| Crystal | Space group | Method | Magnetic moment [μB per atom] |
|---|---|---|---|
| CaMg15Zn16S32 | I-4m2 | r2SCANh | 0.00 |
| Cd4TeSe2S | #121 | HSE06+D3 | 0.00 |